Within r2SCAN, Y5AuIn4 (P4/mmm) is found to have a bulk resistivity times mean free path along the axis where the product is largest of 20.7 ×10⁻¹⁶ Ω m² and a transport spin polarization of -5 %.
Sr2CuZrS5 (Cmc21) was studied in r2SCAN, where its elastic stiffness C11 equals 123 GPa, its elastic stiffness C12 equals 31.7 GPa, its elastic stiffness C13 equals 37.8 GPa, its elastic stiffness C22 equals 78.2 GPa, its elastic stiffness C23 equals 37.4 GPa and its elastic stiffness C33 equals 77.6 GPa.